Within RPBE//rev-vdW-DF2, Rh(CO)₄* → Rh(CO)₃* + CO* on Rh(111) precovered with 4.0 O atoms/nm² (1.01 nm² cell) (remark: the layer rearranges into a higher form than its reference, and a lower one may exist; the search may have missed a lower arrangement of the layer) is found to have a reverse activation energy relative to the separately adsorbed products of 0.43 eV.
An O atom (bonded to 2 In, 1 Ga and 1 Zn; to 2 In and 1 Ga without the defect; 2.60 Å from the defect) at interstitial H (charge -1; as H on metal; nearest metals Ga at 1.7 Å, Zn at 1.8 Å, Ga at 2.9 Å, Zn at 2.9 Å and Ga at 3.2 Å) in InGaZnO₄ in the amorphous phase was studied in r²SCAN (remark: such values missed their lab check; a learned potential made the glass; usually not the lowest form at this charge), where its oxygen-17 quadrupolar coupling C_Q equals 3.25 MHz and its asymmetry parameter of the nuclear quadrupole interaction equals 0.83.
the reaction Cu(hfac)2* → Cu(hfac)* + hfac* on Al-terminated θ-CuAl2(001) precovered with 2.7 C2H5 per nm² (1.83 nm² cell, hfac: hexafluoroacetylacetonate) was studied in harmonic transition-state theory on rev-vdW-DF2 (remark: this method missed its lab check on clean surfaces' barriers; the surface itself rearranges; it may split as it lands; DFT didn't follow the whole path; may be too fast, as any rise to the separated fragments isn't counted), where its 200 °C forward rate constant, log10(k/s⁻¹) equals 9.1, its 300 °C forward rate constant, log10(k/s⁻¹) equals 9.7 and its 400 °C forward rate constant, log10(k/s⁻¹) equals 10.2.
Within RPBE//r2SCAN+rVV10, the reaction Ru(PhEt)(Et-chd) → C16H21Ru* + H* (by C-H scission; Ru(PhEt)(Et-chd) = (1-ethyl-1,4-cyclohexadiene)(ethylbenzene)ruthenium) on bare Mo(110) surface (1.12 nm² cell) (remark: r2SCAN+rVV10 missed its lab check on barriers; crowded by its periodic images; the adsorbed molecule has a nearly broken bond) is found to have an activation barrier relative to the adsorbed state of 0.09 eV.
Pt on Si's site in alpha-Si3N4 in P31c (on the 6c site with 4 N neighbours at a mean 1.74 Å) was studied in HSE, where its shortest Pt–N bond length, q = +2 equals 1.83 Å, its displacement of Pt from the lattice site in charge state +2 equals 0.33 Å, its shortest Pt–N bond length, q = +1 equals 1.84 Å, its displacement of Pt from the lattice site in charge state +1 equals 0.35 Å, its shortest Pt–N bond length, q = 0 equals 1.85 Å and its displacement of Pt from the lattice site in charge state 0 equals 0.39 Å.
Within LDA, Si-doped monoclinic Hf₀.₅Zr₀.₅O₂ (P21/c) with 6.25% of cation sites substituted (clamped to the polar phase's (111) plane at +3% biaxial strain, in its own lowest orientation, one quasi-random Hf15Zr15Si2O64 cell) (remark: not checked against measurements) is found to have a mean static relative permittivity at constant strain of 19.6, a clamped out-of-plane static dielectric constant, long axis tilted ~55° and 2-fold axis ~55° from the film normal, the normal lying within the obtuse angle of 19.6, a mean optical dielectric constant of 5.17, a lowest principal low-frequency permittivity at constant strain, electronic plus ionic of 16.0, a middle eigenvalue of the static dielectric tensor at fixed strain of 20.7 and a largest principal low-frequency dielectric constant, clamped (fixed strain) of 22.2.
Within LAK + defect scattering theory, C in an interstitial position (Cᵢ) in Ag in Fm-3m is found to have a residual resistivity increase per at.% of defects, dilute limit of 10.3 μΩ cm per at.%.
A C atom (bonded to 3 H and Au; one of 3 alike) of gaseous trimethyl(trimethylphosphine)gold (AuMe3(PMe3)) (isolated molecule) was studied in r2SCAN+rVV10, where its C-H bond distance equals 1.09 Å and its C-Au bond distance equals 2.12 Å.
the surface reaction CH₂NH(ads) → CHNH(ads) + H(ads) on C49-TiSi₂(021) with Si termination (lattice parameters a < c < b) was studied in harmonic transition-state theory on r2SCAN+rVV10//rev-vdW-DF2 (remark: the same calculation in rev-vdW-DF2 missed its lab check on barriers; the surface itself rearranges), where its 200 °C forward rate constant, log10(k/s⁻¹) equals 5.5, its 300 °C forward rate constant, log10(k/s⁻¹) equals 6.8 and its 400 °C forward rate constant, log10(k/s⁻¹) equals 7.8.
Hf-site Al (Al_Hf) in hafnium oxide (HfO₂) in P4₂/nmc was studied in DD-RSH-CAM (remark: this method missed its lab check), where its most positive thermodynamically stable charge state equals 1 e and its lowest stable charge state q equals -1 e.
Within HSE06-D3//r2SCAN+rVV10, SiF₃ on the (101) face of low-cristobalite SiO₂ bearing 4.9 single silanol groups per nm² (coverage 0.61 per nm², reacted: its Si on 1 O, H came loose from the slab, and in the surface 2 O-H bonds opened and 1 O-H bond formed) (remark: the same calculation in r2SCAN+rVV10 missed its lab check; other products may be lower) is found to have a ΔE_ads, reactive, from the gas phase (exothermic < 0) of -1.07 eV.
Within r²SCAN, the 180° domain wall on (11-20) in wurtzite BeO (the armchair inversion boundary, at +4% biaxial strain across the polar axis) (remark: not checked against measurements) is found to have a σDW of 206 mJ/m², a domain-wall migration barrier per unit area of 249.4 mJ/m² and a ΔP across the domain wall of 227.6 μC cm⁻².